formula & symmetry & theory & lowest optical-branch frequency at the BZ center (negative for an imaginary mode) [1/cm] & mean high-frequency relative permittivity & n$_{avg}$ (long-wavelength limit, mean over directions) \\
\hline
S$_{2}$SeZn$_{3}$ & P3m1 & DFT (PBEsol) & 57.05 & 6.505 & 2.550 \\